DFT results

HfCl3(OH)(g) dissociating to HfCl3(g) and OH(g) by CCSD(T)//ωB97X-D3(BJ) (remark: not checked against measurements) => bond dissociation energy at 0 K 5.80 eV
hydroxylated wurtzite ZnO(0001) with 5.6 bridging OH per nm², in which 5.5 OH per nm² have been swapped for Br, reaction OH(surface) + HBr(g) → Br(surface) + H2O(g), 1.08 nm² cell by r²SCAN+rVV10 (remark: not checked against measurements; the polar slab has an unscreened field) => mean reaction energy (from zero up to this coverage) -1.13 eV, mean reaction energy (from 3.7 per nm² up to this coverage) -0.82 eV
Ru(EtCp)2 adsorbed on Ir(111), with a quarter layer of O in fcc hollows (2×2), coverage 0.98 per nm², intact by r²SCAN+rVV10 (remark: partly dissociated, with a bond stretched by over 18%) => shortest bond from adsorbate C to surface Ir 2.10 Å, largest change in C-H bond length on adsorption 0.200 Å, largest change in C-C bond length on adsorption 0.047 Å, largest change in Ru-C bond length on adsorption 0.043 Å
a regular Ga-O bond near the interface of amorphous HfO2 on amorphous InGa3Zn2O8, 2.2 Å into the amorphous InGa3Zn2O8 from interface 1, total charge 0, reaction: Ga-O + NH3 → Ga-NH2 + H-O by DFT (r2SCAN) (remark: one path at one site in one model; more than one step, with one saddle converged; the products have a lower arrangement; only H's modes are counted, with one too many at the saddle; not checked against measurements) => zero-point correction to the forward barrier (with hydrogen) -0.022 eV, zero-point correction to the forward barrier (with deuterium) -0.016 eV, zero-point correction to the reverse barrier (with hydrogen) 0.000 eV, zero-point correction to the reverse barrier (with deuterium) 0.000 eV, zero-point correction to the reaction energy (with hydrogen) -0.022 eV, zero-point correction to the reaction energy (with deuterium) -0.016 eV
amorphous TiO2 with 4.1 OH per nm², reaction O-H* + MoCp2H2 → O-MoH2(C5H5)* + CpH (MoCp2H2 = bis(cyclopentadienyl)dihydridomolybdenum), 1.46 nm² cell, gas at 10 Pa by transition-state theory on HSE06-D3(BJ)//r²SCAN+rVV10 (remark: r2SCAN+rVV10 missed its lab check on sticking probabilities; a lower path may exist; one patch of a glass that a learned potential made; with estimated vibrations) => log10 of the net rate per site in s⁻¹, ignoring competing reactions (150 °C) -7.8, log10 of the net rate per site in s⁻¹, ignoring competing reactions (250 °C) -3.7, log10 of the net rate per site in s⁻¹, ignoring competing reactions (350 °C) -2.4, log10 of the net rate per site in s⁻¹, ignoring competing reactions (450 °C) -2.2
added Cu atom in a-TiN, relaxed from the largest voids, mean over sites by DFT (r2SCAN) (remark: this method missed its lab check; a learned potential made the glass; the glass settled further at some sites; single hops understate the barrier to diffusion) => barrier of the easiest single hop 1.23 eV, solution energy at the easiest hop's saddle (against bulk Cu) 2.47 eV
methylated a-SiO2 slab modeling SiOCH, bearing 2.8 Si-CH3 groups and 1.4 OH groups per nm², phenylphosphonic acid adsorbed, 1.45 nm² cell, gas at 10 Pa by transition-state theory on ωB97M-V//r²SCAN+rVV10 (remark: not checked against measurements; one patch of a glass that a learned potential made; the slab may have a lower form) => log10 of the equilibrium fractional coverage by the intact molecule, ignoring reactions (250 °C) -1.7
w-Al0.75Sc0.25N:In with In at 16.7% of cation sites, stress-free, one quasi-random Al28Sc12In8N48 cell by DFT (r2SCAN) => longitudinal sound speed along c at open circuit 8.22 km/s
Ta3N5 glass, reaction Ta-N + H2O → Ta-OH + H-N of one molecule with one Ta-N bond, at one 1.93 Å bond picked for a low transition state and for a low product, with the attacked Ta bonded to 6 N, and the leaving N to 2 Ta at an angle of 145° to the bond, at the transition state by r²SCAN+rVV10 (remark: a learned potential made the glass; other bonds change too; the attacked bond doesn't fully break) => imaginary wavenumber with the rest of the glass held still 760 cm-1, distance from the attacked Ta to the leaving N 2.02 Å, distance from the attacked Ta to the molecule's O 2.58 Å, distance from the molecule's O to the transferred H 1.14 Å, distance from the leaving N to the transferred H 1.41 Å
OH-terminated amorphous HfO2 (6.7 OH nm⁻²), bis(ethylcyclopentadienyl)ruthenium adsorbed on a full inhibitor layer of 3-hexyne (bound by hexyne + H* → C6H11*; 2.5 per nm²), less one molecule per cell,, 1.19 nm² cell, gas at 10 Pa by transition-state theory on r²SCAN+rVV10 (remark: not checked against measurements; crowded by its periodic images; one patch of a glass that a learned potential made; with estimated vibrations) => log10 of the equilibrium fractional coverage by the intact molecule, ignoring reactions (250 °C) -5.7
α-AlF3(01-12) with one extra AlF3 formula unit, ligand transfer F* + NbCl5 → Cl* + NbFCl4, which hands Cl to the added Al atom (originally bonded to 5 F), 1.92 nm² cell by transition-state theory on r²SCAN+rVV10 (remark: this method missed its lab check on barriers; a higher saddle may lie on the way; a lower path may exist; the barrier may be largely the molecule's release from another site; the products lie above the transition state) => log10 of the rate constant of crossing the barrier in s⁻¹ (from the adsorbed state, 150 °C) -6.0, log10 of the rate constant of crossing the barrier in s⁻¹ (from the adsorbed state, 250 °C) -2.4, log10 of the rate constant of crossing the barrier in s⁻¹ (from the adsorbed state, 350 °C) 0.1
C2H6 on TiN(111) with θ(O) = 1 ML in the next N lattice positions and θ(H) = 1/3 ML on top of the O, coverage 1.08 per nm², intact by rev-vdW-DF2 (remark: not checked against measurements; an idealized termination) => adsorption energy (negative if bound) -0.25 eV